DFT results

Pd9AgZn2 (P4/mmm, #123)
functional: r2SCAN meta-GGA
volume: 14.8 Å³/atom